## RbCuTe in P4/nmm
a learned potential, on slabs that it relaxed and DFT didn't results
average surface energy of the equilibrium crystal shape from slabs relaxed with a machine-learned potential rather than DFT: 0.21 J m-2
relative area of the predominant {hkl} family on the equilibrium crystal shape (ECS), from MLIP-optimized slabs without DFT reoptimization: 58 %
equilibrium crystal shape (ECS) flatness (slabs relaxed by ML potential, not DFT): 1.53
elongation of the Wulff construction from slabs optimized with a machine learning interatomic potential but not with DFT: 1
equilibrium morphology sphericity (slabs optimised by ML potential, not by DFT): 0.87

## monoclinic NiP2 in C2/c
a learned potential, on slabs that it relaxed and DFT didn't results
average surface energy of the equilibrium crystal shape from slabs relaxed with a machine-learned potential rather than DFT: 1.63 J m-2
relative area of the predominant {hkl} family on the equilibrium crystal shape (ECS), from MLIP-optimized slabs without DFT reoptimization: 24 %
equilibrium crystal shape (ECS) flatness (slabs relaxed by ML potential, not DFT): 1.4
elongation of the Wulff construction from slabs optimized with a machine learning interatomic potential but not with DFT: 1.05
equilibrium morphology sphericity (slabs optimised by ML potential, not by DFT): 0.94

## MoS2Tl in P63/mmc, No. 194, face: (0 0 1)
a learned potential, on slabs that it relaxed and DFT didn't results
average surface energy of the equilibrium crystal shape from slabs relaxed with a machine-learned potential rather than DFT: 0.65 J m-2
relative area of the predominant {hkl} family on the equilibrium crystal shape (ECS), from MLIP-optimized slabs without DFT reoptimization: 54 %
equilibrium crystal shape (ECS) flatness (slabs relaxed by ML potential, not DFT): 2.44
elongation of the Wulff construction from slabs optimized with a machine learning interatomic potential but not with DFT: 1
equilibrium morphology sphericity (slabs optimised by ML potential, not by DFT): 0.81
Wulff area fraction of {001} from slabs relaxed with a machine-learned potential and not with DFT: 54 %

## B2CaHg3Pt6 in P6/mmm, No. 191, face: (0 0 1)
a learned potential, on slabs that it relaxed and DFT didn't results
average surface energy of the equilibrium crystal shape from slabs relaxed with a machine-learned potential rather than DFT: 1.52 J m-2
relative area of the predominant {hkl} family on the equilibrium crystal shape (ECS), from MLIP-optimized slabs without DFT reoptimization: 31 %
equilibrium crystal shape (ECS) flatness (slabs relaxed by ML potential, not DFT): 1.07
elongation of the Wulff construction from slabs optimized with a machine learning interatomic potential but not with DFT: 1
equilibrium morphology sphericity (slabs optimised by ML potential, not by DFT): 0.97
Wulff area fraction of {001} from slabs relaxed with a machine-learned potential and not with DFT: 18 %